Computed values

[r2SCAN ΔSCF] B4 zinc monoxide, In_Zn–Na_Zn, charge 0, atom: Na with 4 O at 2.15 to 2.21 Å, part of the defect (remark: such values missed their lab check, which had only other elements): Na 1s BE shift referenced to the sodium-on-zinc defect with charge -1 = 0.44 eV, initial-state contribution to the Na 1s core-level shift relative to substitutional Na on the Zn site in charge state -1 = 0.45 eV, final-state screening term in ΔEB(Na 1s) relative to Na_Zn(q = -1) = -0.01 eV